First-principles data

DD-r²SCANH with spin-orbit coupling predicts that monoclinic Lu4Y2O9 [C2/m] has a calculated band gap Eg of 6.55 eV.
r²SCAN gives rhombohedral Li4CoFe3O8 [R-3m] a calculated minimum direct energy gap of 1.05 eV.